YGaAl2N4 (P-42m) by PBEsol (remark: without LO-TO splitting) -> highest phonon wavenumber at q = 0 (without LO–TO splitting) 694 1/cm
TaVSe5 (C2/m) by PBE -> average DOS within approximately ±0.4 eV of the Fermi level 0.516 states/eV per atom
Sb2O3 (Fd-3m), +1% biaxial strain in the (001) plane by rev-vdW-DF2 (remark: doubtful) -> harmonic mean of the directional hole effective masses 2.149 m₀
ordered Hg0.25Zn0.75Se0.5Te0.5 (P3m1), -3% biaxial strain in the (0001) plane by PBE -> lattice strain perpendicular to the (0001) planes 1.940 %